First-principles data

When the (0001) facet of ilmenite-type MgSnO3 (4.7 Å thick) is calculated with GGA-PBEsol, the mean distance to the nearest neighbour is 1.938 Å, the distance between the film's outermost nuclei is 3.123 Å and the shortest distance between two atoms is 1.907 Å. When the (0001) surface of Ti3Pb (P63/mmc) (4.7 Å film) is calculated with GGA-PBEsol, the mean distance to the nearest neighbour is 2.740 Å, the distance between the film's outermost nuclei is 3.182 Å and the shortest distance between two atoms is 2.649 Å. When the (11-20) facet of ordered Zr0.5Ti0.5N (No. 166) (7.8 Å thick) is calculated with GGA-PBE, the mean distance to the nearest neighbour is 2.072 Å, the distance between the film's outermost nuclei is 6.152 Å and the shortest distance between two atoms is 1.974 Å. We ran GGA-PBEsol on the (010) facet of Pb3HgSeTe3 (No. 38) (6.1 Å thick) and found that its mean distance to the nearest neighbour is 2.816 Å, its distance between the film's outermost nuclei is 5.369 Å and its shortest distance between two atoms is 2.744 Å. When the (001) facet of rock-salt ScN (15.8 Å thick) is calculated with GGA-PBE, the mean distance to the nearest neighbour is 2.218 Å, the distance between the film's outermost nuclei is 13.43 Å and the shortest distance between two atoms is 2.181 Å. When the (100) facet of Pd2Ni3 (No. 12) (3.7 Å thick) is calculated with GGA-PBEsol, the mean distance to the nearest neighbour is 2.465 Å, the distance between the film's outermost nuclei is 2.765 Å and the shortest distance between two atoms is 2.460 Å. When the (110) facet of GaSb (8.6 Å thick) is calculated with GGA-PBEsol, the mean distance to the nearest neighbour is 2.637 Å, the distance between the film's outermost nuclei is 7.074 Å and the shortest distance between two atoms is 2.626 Å. When the (11-20) facet of GeSiCSn (No. 160) (5.7 Å thick) is calculated with GGA-PBE, the mean distance to the nearest neighbour is 2.062 Å, the distance between the film's outermost nuclei is 4.750 Å and the shortest distance between two atoms is 1.777 Å.